DFT results

Q: What does r2SCAN give for oxygen vacancy (V_O) in amorphous indium gallium zinc oxide with In:Ga:Zn = 1:2:1 (averaged over all O with 1 Ga and 2 Zn nearest neighbours) (remark: a learned potential made the glass; not checked against measurements)?
A: The energy relative to the average O site, charge +2 is -0.02 eV.

Task: estimate the PBEsol on HSE06 geometries result for a Si–vacancy defect pair ($\mathrm{Si_{Ga}}$–$\mathrm{Vac_{Ga}}$) in monoclinic gallium sesquioxide (charge -1, spin 1/2, on the Ga site with 4 O at a mean 1.84 Å and the Ga site with 4 O at a mean 1.84 Å, about Cs symmetry, nucleus: Si with 6 O at 1.74 to 1.86 Å, part of the defect, 3.82 Å from the atom with the most spin) (remark: this charge is never the stable one; the isotropic part lacks core polarization).
Answer: Fermi-contact hyperfine coupling a for silicon-29 4.52 MHz and ²⁹Si anisotropic hyperfine parameter b (with A∥ = a + 2b) -0.26 MHz

Q: What does LAK on r²SCAN geometries give for an In atom (bonded to 5 O; 3.93 Å from the defect) at an O vacancy (charge +2; the missing O was bonded to 1 In and 2 Ga; nearest metals Ga at 2.1 Å, In at 2.1 Å, Ga at 2.2 Å, Ga at 2.6 Å and Ga at 3.4 Å) in amorphous indium gallium oxide with an atomic In:Ga ratio of 1:2 (remark: such values missed their lab check, which had only other elements; a learned potential made the glass; includes a lasting rearrangement of the glass)?
A: The ¹¹⁵In quadrupolar coupling constant C_Q is -213 MHz.

Task: estimate the LAK on r²SCAN geometries result for an O atom (bonded to 1 Ga and 3 Zn; 3.41 Å from the defect) at interstitial H (charge +1; as a hydroxyl; nearest metals Zn at 2.3 Å, Ga at 2.4 Å, Zn at 2.8 Å, In at 3.0 Å and Ga at 3.1 Å) in amorphous InGaZnO4 (remark: such values missed their lab check; a learned potential made the glass; the structure isn't a minimum in HSE06; includes a lasting rearrangement of the glass).
Answer: ¹⁷O quadrupole coupling C_Q (eQV_zz/h) 2.65 MHz

Task: estimate the rev-vdW-DF2//r²SCAN+rVV10 result for the reaction GeH4(g) + H* → GeH3* + H2(g) (exchange with a surface group; the molecule's Ge atom gives one of its own H atoms to the leaving group, and takes the surface's) at a surface Si atom that is rebonded to a step on hydrogen-covered silicon (001)-2×1 surface containing rebonded SB steps (4.73 nm² slab cell) (remark: not checked against measurements).
Answer: E$_{ads}$ of the unreacted molecule (negative = bound) -0.20 eV, net reaction energy including product desorption, from separated reactants to separated products -0.34 eV, reaction energy from separated reactants to adsorbed products, before desorption -0.34 eV and product desorption energy 0.00 eV

Task: estimate the rev-vdW-DF2 result for the surface reaction B2(ads) → 2 B(ads) on Si-terminated WSi$_2$(112) (tetragonal phase) (remark: the surface itself rearranges; the barrier may be too low, as DFT didn't follow the whole path).
Answer: breaking B–B bond length in the transition state 2.33 angstrom, modulus of the imaginary harmonic frequency of the transition structure on a rigid slab 54 cm⁻¹, Q$_{ads}$^TS (Bader, net) -2.54 e and ZPE difference between transition state and initial state -0.05 eV

Task: estimate the r2SCAN result for an O atom (bonded to 1 Ga and 2 Zn; 2.77 Å from the defect) at an O vacancy (charge +2; the missing O was bonded to 2 Ga and 2 Zn; nearest metals Ga at 1.8 Å, Ga at 2.4 Å, Zn at 2.5 Å, Zn at 2.8 Å and Zn at 2.8 Å) in amorphous gallium zinc oxide with an atomic Ga:Zn ratio of 1:1 (remark: not checked against measurements; a learned potential made the glass; includes a lasting rearrangement of the glass; without the cell's charged background, about 0.2 eV higher per unit of positive charge; with the core hole its sign may differ).
Answer: O 1s XPS binding energy shift (initial-state approximation) referenced to the mean of all O sites in the defect-free film -0.04 eV and change in the atom's initial-state O 1s binding energy on introducing the defect 0.10 eV

Q: What does rev-vdW-DF2 give for fluorine adatom layer on the silicon-terminated TaSi$_2$(10-12) surface (simulation cell of 1.53 nm² in the surface plane) (remark: not checked against measurements; the surface itself rearranges; at best metastable in rev-vdW-DF2; may be far too high, as forms that rebuild the surface were set aside)?
A: The adsorbate formation energy averaged over the layer, 21.0 nm⁻², with the chemical potential set by F$_2$(g) is -3.73 eV.

Task: estimate the r²SCAN + SOC + Boltzmann transport with a constant relaxation time result for LiHg3 (P63/mmc) (r2SCAN structure) (remark: the same calculation in r2SCAN missed its lab check on Hall coefficients for a constant mean free path).
Answer: weak-field ordinary Hall coefficient at 295 K with the magnetic field along the a axis -1.22 ×10⁻¹⁰ m³/C, ordinary part of the weak-field Hall coefficient at 295 K for H//c (R$_H$ < 0 if electron-like) -1.80 ×10⁻¹⁰ m³/C and ordinary ⟨R$_H$⟩ (295 K, B → 0, orientation average) -1.41 ×10⁻¹⁰ m³/C

Q: What does ωB97M-V//ωB97X-D3(BJ) give for H atom loss from gaseous SbH$_2$F to form SbHF (remark: not checked against measurements)?
A: The bond dissociation energy D_0 is 2.72 eV.

Q: What does one-shot HSE06 on r²SCAN+rVV10 orbitals and geometries give for a free-standing HfO$_2$ slab (parent phase: cubic Fm-3m, orientation: (110), cation layers: 7) (no adsorbates, symmetry imposed) (remark: not checked against measurements; keeps its phase only while its symmetry is held; the k-mesh can miss a band edge)?
A: The mean electron affinity χ of the two faces, referenced to the bulk conduction band minimum is 0.85 eV.

Task: estimate the optB88-vdW//PBE0-D3(BJ) result for the gas-phase reaction CF3CHCHC(CF3)O → CF2CCHC(CF3)O + HF (remark: the same calculation in ωB97M-V missed its lab check on main-group barriers).
Answer: one-step enthalpy of activation, 298 K 271.9 kJ/mol